Simulation summary

first transition state in the aqueous cleavage of the Si-O bond of Si((CH2)3NH2)(OH)2-OSiH3 (a cluster model of a low-k film or a silane's monolayer) by water (helped by H3PO4), 3 further explicit waters, etchant at 1 mol/L, associative path; at this point: Si-O forms and H transfer / B3LYP-D4/C-PCM / silicon–oxygen separation along the bond to the leaving group 1.769 Å / imaginary-mode frequency ν_i (magnitude) 152 1/cm / bond-forming Si–O distance 1.866 Å / angle of the bond being formed to the leaving-group bond 169 degrees